Relaxed structures from a DFT study of Ni on Ga's site at the As core of the 90° Shockley partial in GaAs (F-43m)

They can include metastable forms and reference structures, such as a clean host or a free molecule. Learned potentials proposed many of the starting structures, and made any amorphous part.

The defect in the dipole's cell (As288Ga287Ni, charge -3), relaxed in r2SCAN:
576
Lattice="19.6274 -19.6999 0.0151 21.968 19.6999 -0.0305 0 0 16.0337" pbc="T T T"
As 20.426 -16.827 0.013
Ga 22.715 -15.998 0.012
As 15.674 -13.537 0.012
As 22.62 -13.54 0.008
Ga 17.99 -12.716 0.012
As 17.965 -10.252 0.008
As 10.983 -10.245 0.019
Ga 20.283 -9.436 0.006
As 20.321 -6.977 0.006
As 27.2 -6.992 0
Ga 22.639 -6.153 0.003
Ga 29.504 -6.185 0.017
Ga 8.595 -6.113 0.016
Ga 15.701 -6.137 0
As 29.566 -3.751 0.021
As 36.218 -3.787 -0.004
As 8.502 -3.656 0.017
As 22.758 -3.697 0
Ga 3.807 -2.865 0.016
Ga 18.191 -2.867 0.001
Ga 25.08 -2.86 -0.002
As 18.534 -0.423 0.001
Ga 1.107 0.413 0.026
As 35.433 2.823 0.02
As 21.153 2.867 -0.002
As 14.363 3.003 -0.009
Ga 23.494 3.695 0
Ga 37.73 3.697 -0.011
Ga 16.647 3.753 0.001
As 30.61 6.109 0.021
As 16.715 6.188 0.006
As 23.594 6.155 -0.001
Ga 19.011 6.991 -0.001
Ga 25.932 6.963 0.005
Ga 32.938 6.959 0.008
As 12.134 9.417 -0.012
As 19.026 9.437 0.003
As 25.954 9.431 -0.002
Ga 14.428 10.225 0.026
Ga 21.325 10.263 -0.005
Ga 28.279 10.261 0.007
As 21.281 12.718 -0.008
As 28.246 12.728 -0.008
Ga 16.679 13.479 -0.008
Ga 23.583 13.541 -0.012
As 23.473 15.997 -0.019
Ga 18.836 16.803 -0.019
As 3.451 -0.414 0.081
Ga 7.909 0.401 0.058
Ga 30.653 3.603 0.142
As 14.395 12.658 0.069
Ga 31.846 -2.871 0.192
Ga 13.888 0.622 0.271
As 32.226 -0.499 0.85
Ga 11.645 0.613 1.303
As 34.721 -0.586 1.778
Ga 12.177 -6.046 1.943
As 12.24 -3.563 1.851
Ga 24.34 0.408 1.942
As 10.972 2.935 1.895
Ga 8.705 7.021 1.945
As 16.971 -16.823 2.013
Ga 19.27 -15.993 2.018
As 19.164 -13.537 2.013
As 26.047 -13.503 1.989
Ga 14.456 -12.747 2.016
Ga 21.467 -12.718 2.01
As 14.467 -10.259 2.009
As 21.435 -10.263 2.007
As 28.309 -10.251 1.989
Ga 30.619 -9.486 2.002
Ga 9.819 -9.387 2.029
Ga 16.796 -9.431 2.015
Ga 23.736 -9.434 2.007
As 30.608 -7.066 2.009
As 16.839 -6.962 2.019
As 23.765 -6.986 2.006
As 9.829 -6.892 2.016
Ga 19.176 -6.151 2.012
Ga 26.071 -6.17 2
As 5.024 -3.668 2.027
As 19.305 -3.691 2.017
As 26.161 -3.726 1.995
Ga 35.096 -2.982 2.011
Ga 21.645 -2.859 2.004
Ga 28.455 -2.887 2.004
Ga 14.684 -2.806 1.979
As 28.919 -0.49 1.969
As 21.973 -0.413 1.989
Ga 17.503 0.411 2.032
Ga 39.264 0.419 1.979
As 4.237 2.874 2.001
As 17.722 2.869 2.005
As 24.658 2.861 1.99
Ga 34.055 3.546 2.009
Ga 27.052 3.643 2.002
Ga 20.031 3.695 2.005
Ga 6.491 3.757 1.961
Ga 13.215 3.825 1.969
As 27.107 6.126 1.999
As 34.106 6.069 1.992
As 13.273 6.242 2.001
As 20.136 6.151 2.003
Ga 29.459 6.942 2.035
Ga 15.578 6.993 2.01
Ga 22.449 6.98 2.003
As 15.581 9.427 2.024
As 22.478 9.441 2.001
As 29.465 9.436 2.01
Ga 17.872 10.247 2.008
Ga 24.795 10.266 2
As 17.828 12.69 2.007
As 24.763 12.729 1.996
Ga 20.111 13.527 1.996
Ga 27.08 13.57 2.001
As 20 15.978 1.986
Ga 22.277 16.816 1.982
As 21.959 19.272 1.988
Ga 32.882 -6.233 2.107
Ga 7.344 -2.789 2.064
As 15.211 -0.396 2.06
Ga 4.649 0.425 2.068
As 31.723 2.609 2.114
As 32.833 -3.815 2.209
As 7.034 -0.335 2.204
Ni 30.965 0.402 2.453
As 11.755 -0.357 3.633
Ga 11.19 -2.746 3.913
As 38.096 -0.427 3.941
Ga 27.703 0.356 3.883
Ga 35.703 0.39 3.852
Ga 9.859 3.807 3.924
As 9.848 6.238 3.941
As 20.435 -16.825 4.02
Ga 22.724 -15.995 4.022
As 15.67 -13.549 4.013
As 22.617 -13.544 4.015
Ga 17.987 -12.724 4.015
Ga 24.907 -12.718 4.008
As 10.982 -10.26 4.025
As 17.967 -10.262 4.013
As 24.867 -10.273 4.008
Ga 27.162 -9.464 3.997
Ga 13.3 -9.387 4.003
Ga 20.284 -9.443 4.012
As 20.325 -6.985 4.011
As 27.163 -7.036 4.004
As 13.322 -6.895 3.983
Ga 29.471 -6.292 4.009
Ga 22.639 -6.154 4.007
Ga 15.678 -6.107 4.021
Ga 8.673 -5.999 4.027
As 29.464 -3.89 3.99
As 36.228 -3.766 4.028
As 22.76 -3.702 4.005
As 15.776 -3.64 4.031
As 8.699 -3.489 4.032
Ga 3.781 -2.876 4.02
Ga 25.079 -2.875 3.996
Ga 18.16 -2.848 4.018
As 3.444 -0.421 4.019
As 25.367 -0.432 3.977
Ga 1.123 0.418 4
Ga 14.055 0.399 4.047
Ga 20.875 0.416 4.024
As 28.186 2.798 4.018
As 35.403 2.844 3.977
As 14.289 2.873 3.957
As 21.165 2.868 4.004
As 7.575 3.001 3.99
Ga 16.586 3.686 4.002
Ga 23.508 3.69 3.993
Ga 37.723 3.684 3.979
As 16.685 6.141 4.011
As 23.608 6.157 4
Ga 32.933 6.938 3.994
Ga 12.139 7.027 4.003
Ga 18.988 6.961 4.006
Ga 25.946 6.975 3.997
As 19.014 9.413 4.007
As 12.13 9.451 4.008
As 25.977 9.452 4
Ga 14.437 10.219 4.034
Ga 21.312 10.249 4.004
Ga 28.307 10.3 4.007
As 21.271 12.705 4
As 28.307 12.788 3.999
Ga 16.681 13.494 4.019
Ga 23.572 13.531 3.997
As 23.454 15.985 3.989
Ga 18.84 16.822 3.985
As 18.522 -0.406 4.077
Ga 30.629 3.552 4.055
As 30.603 6.079 4.056
As 14.412 12.643 4.066
Ga 31.657 -2.924 4.211
Ga 8.071 0.612 4.29
As 31.147 -0.515 4.53
Ga 10.31 0.604 5.327
As 28.887 -0.612 5.788
As 34.779 -0.473 5.923
Ga 39.258 0.414 5.94
As 10.943 2.927 5.905
As 16.953 -16.827 6.018
Ga 19.259 -16.002 6.023
As 19.157 -13.543 6.022
As 26.045 -13.501 6.025
Ga 14.494 -12.714 6.015
Ga 21.463 -12.724 6.021
As 21.429 -10.268 6.018
As 28.31 -10.254 6.001
As 14.48 -10.239 6.004
Ga 30.612 -9.467 6.028
Ga 9.818 -9.395 6.026
Ga 16.809 -9.427 6.014
Ga 23.731 -9.44 6.01
As 16.851 -6.966 6.01
As 23.756 -6.994 6.013
As 30.605 -7.043 6.033
As 9.827 -6.9 6.029
Ga 19.184 -6.153 6.013
Ga 26.062 -6.192 6.009
Ga 12.172 -6.051 6.007
As 26.134 -3.754 6.011
As 4.998 -3.698 6.016
As 19.314 -3.698 6.01
As 12.227 -3.562 6.005
Ga 28.435 -2.993 5.979
Ga 21.654 -2.866 6.009
Ga 35.065 -2.927 6.011
Ga 7.304 -2.809 6.014
As 21.988 -0.421 6.019
Ga 24.317 0.423 5.992
As 4.232 2.878 6.015
As 17.701 2.865 6.012
As 24.638 2.872 6.006
Ga 13.235 3.719 5.97
Ga 20.024 3.683 6.004
Ga 27.012 3.675 5.978
Ga 34.218 3.658 6.019
Ga 6.496 3.759 6.019
As 20.131 6.144 6.009
As 27.091 6.147 6.009
As 34.148 6.136 6.001
As 13.26 6.167 5.99
Ga 8.71 7.01 5.963
Ga 15.558 6.968 6.015
Ga 22.447 6.969 6.002
Ga 29.438 6.962 6.025
As 15.574 9.408 6.033
As 22.474 9.43 6.006
As 29.459 9.448 6.019
Ga 17.87 10.226 6.012
Ga 24.791 10.251 6.003
As 17.836 12.668 6.01
As 24.753 12.713 5.999
Ga 20.113 13.53 6.003
Ga 27.067 13.547 5.996
As 20.005 15.985 5.991
Ga 22.284 16.824 5.994
As 21.986 19.285 5.978
Ga 32.897 -6.253 6.082
As 32.845 -3.829 6.138
Ga 14.639 -2.778 6.057
As 6.75 -0.398 6.095
Ga 4.469 0.414 6.057
Ga 17.326 0.42 6.072
As 31.904 2.791 6.119
As 14.93 -0.329 6.198
Ga 32.473 0.356 6.366
As 10.2 -0.384 7.636
Ga 10.812 -2.772 7.912
Ga 27.899 0.387 7.862
Ga 35.908 0.375 7.891
Ga 9.874 3.776 7.925
As 20.429 -16.826 8.03
Ga 22.717 -15.996 8.029
As 15.673 -13.537 8.026
As 22.622 -13.539 8.025
Ga 17.991 -12.715 8.028
Ga 24.904 -12.676 8.017
As 10.979 -10.259 8.035
As 17.965 -10.252 8.025
As 24.879 -10.234 8.016
Ga 13.309 -9.421 8.013
Ga 20.284 -9.435 8.023
Ga 27.184 -9.429 8.005
As 20.322 -6.977 8.023
As 27.204 -6.987 8.015
As 13.351 -6.944 7.99
Ga 22.641 -6.151 8.019
Ga 29.51 -6.188 8.033
Ga 8.595 -6.115 8.033
Ga 15.699 -6.14 8.017
As 36.218 -3.79 8.001
As 8.502 -3.657 8.034
As 15.828 -3.683 8.012
As 22.762 -3.694 8.019
As 29.562 -3.741 8.024
Ga 3.808 -2.864 8.033
Ga 18.189 -2.868 8.018
Ga 25.087 -2.861 8.007
As 18.534 -0.424 8.018
As 25.491 -0.422 7.952
As 38.22 -0.437 7.974
Ga 1.111 0.414 8.046
Ga 20.859 0.417 8.002
As 28.192 2.838 7.979
As 35.436 2.818 8.016
As 7.631 2.882 7.999
As 21.151 2.867 8.013
As 14.363 3.003 8.007
Ga 23.492 3.696 8.007
Ga 37.741 3.699 8.006
Ga 16.647 3.753 8.016
As 30.602 6.093 8.035
As 9.843 6.209 7.961
As 16.715 6.188 8.02
As 23.593 6.155 8.013
Ga 32.938 6.942 8.007
Ga 12.141 6.988 7.992
Ga 19.012 6.99 8.014
Ga 25.929 6.963 8.013
As 12.135 9.416 8.002
As 19.027 9.436 8.019
As 25.953 9.43 8.014
Ga 14.431 10.219 8.039
Ga 21.325 10.262 8.01
Ga 28.278 10.259 8.022
As 21.281 12.717 8.007
As 28.246 12.726 8.01
Ga 16.682 13.473 8.007
Ga 23.584 13.54 8.005
As 23.474 15.996 7.998
Ga 18.839 16.799 7.997
As 3.453 -0.413 8.1
Ga 7.91 0.401 8.074
Ga 30.605 3.594 8.068
As 14.398 12.653 8.075
Ga 31.876 -3 8.212
Ga 13.888 0.621 8.286
As 32.433 -0.618 8.697
Ga 11.645 0.613 9.318
As 34.72 -0.61 9.79
As 12.238 -3.566 9.868
As 10.972 2.934 9.911
As 16.976 -16.821 10.031
Ga 19.276 -15.99 10.034
As 19.166 -13.535 10.03
As 26.047 -13.503 10.005
Ga 14.462 -12.754 10.033
Ga 21.47 -12.716 10.027
As 14.462 -10.266 10.026
As 21.438 -10.26 10.024
As 28.308 -10.254 10.005
Ga 30.619 -9.498 10.018
Ga 9.818 -9.395 10.044
Ga 16.795 -9.437 10.031
Ga 23.74 -9.43 10.024
As 30.608 -7.077 10.024
As 16.837 -6.966 10.036
As 23.77 -6.98 10.022
As 9.827 -6.898 10.032
Ga 19.174 -6.153 10.029
Ga 26.078 -6.167 10.017
Ga 12.175 -6.05 9.959
As 5.025 -3.668 10.044
As 19.303 -3.693 10.035
As 26.169 -3.715 10.014
Ga 35.104 -3.026 10.028
Ga 21.643 -2.86 10.02
Ga 28.481 -2.926 10.028
Ga 14.682 -2.808 9.995
As 28.778 -0.472 9.958
As 21.966 -0.412 10.009
Ga 17.501 0.412 10.048
Ga 24.327 0.418 9.956
Ga 39.263 0.422 9.997
As 4.239 2.873 10.017
As 17.722 2.87 10.021
As 24.647 2.867 10.007
Ga 34.146 3.55 10.025
Ga 20.031 3.695 10.021
Ga 27.033 3.652 10.011
Ga 6.492 3.756 9.978
Ga 13.215 3.823 9.985
As 27.097 6.129 10.016
As 34.097 6.063 10.011
As 13.274 6.241 10.017
As 20.135 6.151 10.02
Ga 29.448 6.933 10.049
Ga 8.705 7.017 9.962
Ga 15.579 6.989 10.025
Ga 22.448 6.98 10.019
As 15.582 9.422 10.038
As 22.477 9.44 10.018
As 29.464 9.428 10.026
Ga 17.873 10.244 10.024
Ga 24.794 10.264 10.017
As 17.83 12.688 10.023
As 24.763 12.728 10.012
Ga 20.114 13.524 10.013
Ga 27.079 13.571 10.016
As 20 15.976 10.002
Ga 22.278 16.814 9.999
As 21.957 19.272 10.006
Ga 32.894 -6.288 10.128
Ga 7.344 -2.789 10.081
As 15.209 -0.398 10.076
Ga 4.654 0.425 10.084
As 31.704 2.759 10.14
As 32.851 -3.866 10.242
As 7.036 -0.335 10.22
Ga 31.043 0.364 10.449
As 11.754 -0.358 11.649
Ga 11.189 -2.747 11.929
As 38.084 -0.431 11.949
Ga 27.666 0.385 11.939
Ga 35.684 0.393 11.931
Ga 9.859 3.805 11.941
As 20.438 -16.825 12.036
Ga 22.727 -15.995 12.039
As 15.67 -13.549 12.033
As 22.617 -13.544 12.031
Ga 17.99 -12.724 12.032
Ga 24.908 -12.719 12.025
As 10.98 -10.266 12.042
As 17.967 -10.262 12.03
As 24.866 -10.273 12.025
Ga 27.162 -9.47 12.015
Ga 13.3 -9.392 12.022
Ga 20.286 -9.442 12.028
As 20.326 -6.984 12.027
As 27.161 -7.04 12.023
As 13.32 -6.899 11.999
Ga 29.473 -6.32 12.029
Ga 22.641 -6.152 12.024
Ga 15.676 -6.11 12.038
Ga 8.673 -6 12.043
As 29.463 -3.911 12.021
As 22.762 -3.699 12.021
As 15.774 -3.642 12.047
As 8.699 -3.491 12.047
Ga 3.782 -2.877 12.035
Ga 25.083 -2.875 12.018
Ga 18.157 -2.849 12.035
As 3.447 -0.421 12.034
As 25.35 -0.423 11.998
Ga 1.128 0.419 12.013
Ga 20.869 0.417 12.043
As 28.162 2.818 12.045
As 35.409 2.845 12.02
As 14.288 2.873 11.973
As 21.164 2.869 12.023
As 7.575 3 12.007
Ga 16.586 3.686 12.019
Ga 23.505 3.694 12.019
Ga 37.738 3.687 11.998
As 16.685 6.141 12.029
As 9.848 6.235 11.958
As 23.606 6.159 12.019
Ga 32.94 6.932 12.027
Ga 12.14 7.022 12.019
Ga 18.988 6.961 12.023
Ga 25.943 6.975 12.022
As 12.131 9.445 12.025
As 19.013 9.413 12.024
As 25.976 9.451 12.017
Ga 21.313 10.248 12.022
Ga 28.306 10.301 12.022
As 21.272 12.704 12.017
As 28.306 12.788 12.013
Ga 16.685 13.488 12.036
Ga 23.573 13.529 12.013
As 23.455 15.984 12.004
Ga 18.844 16.818 12.003
As 36.23 -3.768 12.055
As 18.517 -0.406 12.094
Ga 14.054 0.399 12.063
As 30.597 6.091 12.082
Ga 14.442 10.202 12.052
As 14.421 12.625 12.093
Ga 30.594 3.593 12.157
Ga 31.678 -3.031 12.254
Ga 8.072 0.611 12.307
As 31.173 -0.628 12.773
Ga 10.311 0.604 13.345
As 28.876 -0.619 13.802
As 10.943 2.927 13.923
As 16.956 -16.827 14.036
Ga 19.262 -16.001 14.038
As 19.158 -13.543 14.04
As 26.044 -13.502 14.043
Ga 14.495 -12.714 14.039
Ga 21.464 -12.724 14.037
As 21.43 -10.267 14.035
As 28.309 -10.258 14.019
As 14.48 -10.239 14.023
Ga 30.612 -9.473 14.045
Ga 9.818 -9.393 14.046
Ga 16.809 -9.427 14.033
Ga 23.732 -9.44 14.028
As 16.85 -6.966 14.027
As 23.756 -6.993 14.03
As 9.827 -6.898 14.044
Ga 19.184 -6.153 14.03
Ga 26.063 -6.193 14.03
Ga 12.173 -6.05 14.024
As 26.132 -3.751 14.031
As 4.998 -3.698 14.032
As 19.312 -3.698 14.025
As 12.226 -3.561 14.022
Ga 28.442 -3.022 14.02
Ga 21.651 -2.866 14.027
Ga 35.062 -2.936 14.042
Ga 7.304 -2.809 14.031
As 34.762 -0.483 13.98
As 21.984 -0.421 14.034
Ga 24.311 0.425 14.03
Ga 39.26 0.416 13.954
As 4.232 2.877 14.032
As 17.701 2.866 14.029
As 24.638 2.873 14.03
Ga 13.235 3.718 13.987
Ga 20.023 3.684 14.024
Ga 27.012 3.673 14.044
Ga 6.496 3.758 14.036
As 20.13 6.145 14.027
As 27.091 6.146 14.032
As 34.147 6.139 14.032
As 13.26 6.166 14.008
Ga 8.709 7.007 13.98
Ga 15.558 6.966 14.035
Ga 22.446 6.97 14.024
As 22.474 9.43 14.024
As 29.458 9.454 14.032
Ga 17.87 10.226 14.029
Ga 24.791 10.251 14.022
As 17.836 12.669 14.03
As 24.753 12.713 14.016
Ga 20.114 13.53 14.02
Ga 27.067 13.547 14.012
As 20.005 15.985 14.01
Ga 22.285 16.824 14.008
As 21.988 19.284 13.985
As 30.605 -7.052 14.055
Ga 32.898 -6.266 14.105
Ga 14.638 -2.778 14.074
As 6.751 -0.399 14.111
Ga 4.469 0.414 14.073
Ga 17.324 0.421 14.09
Ga 34.217 3.661 14.065
Ga 29.436 6.97 14.067
As 15.574 9.406 14.057
As 32.849 -3.846 14.198
As 14.928 -0.328 14.215
As 31.898 2.799 14.168
Ga 32.507 0.387 14.572
As 10.2 -0.383 15.654
Ga 10.813 -2.771 15.93
Ga 35.921 0.377 15.945
Ga 9.874 3.776 15.943
Ga 24.902 -12.678 16.034
As 24.876 -10.237 16.034
Ga 13.312 -9.413 16.032
Ga 27.18 -9.431 16.022
As 13.354 -6.938 16.006
As 15.83 -3.68 16.029
As 25.506 -0.429 15.964
As 38.232 -0.435 15.98
Ga 20.86 0.417 16.021
Ga 27.941 0.382 15.998
As 28.229 2.837 16.012
As 7.63 2.882 16.017
As 9.842 6.209 15.979
Ga 12.141 6.99 16.01
